crystal	space group	theory	result
monoclinic Tl₂BaPuBr₈	P2/m	r2SCAN+rVV10	hole effective mass along the a axis 1.8 m0; effective mass of holes in the b direction 3.3 m0; out-of-plane hole effective mass (⊥ ab) 12 m0
double perovskite Ca₂LuNbO₆	-	DFT-r2SCAN	hole effective mass at 10° from the c* axis 1.2 m0; effective mass of holes in the b direction 4.8 m0; hole effective mass mh* at 10° from [100] 5.8 m0
tetragonal Tl₂CdSiTe₄	I4̄2m	r2SCAN+rVV10	in-plane (ab) hole effective mass 0.37 m0; m*h,∥c 2.9 m0
orthorhombic Cu₃Mo₂O₉	Pnma	DFT-r2SCAN	effective mass of holes in the b direction 7.2 m0; hole effective mass along the a axis 22 m0; m*h,∥c 46 m0
Li3NbO4	I4/mmm	DFT-r2SCAN	in-plane (ab) hole effective mass 1.7 m0; m*h,∥c 3.2 m0
tetragonal ordered AgIn₀.₅Ga₀.₅Se₂	I4̄	r2SCAN+rVV10	in-plane (ab) hole effective mass 0.86 m0; m*h,∥c 0.40 m0
triclinic FeV₂S₄	P1	DFT-r2SCAN	effective mass of holes in the b direction 0.85 m0; hole effective mass at 3° from the normal to the bc plane 6.9 m0; hole effective mass at 3° from the c* axis 14 m0
triclinic SbClF₈	P1̄	r2SCAN+rVV10	mh* at 12° from [101̄] 16 m0; mh* at 24° from [11̄0] 39 m0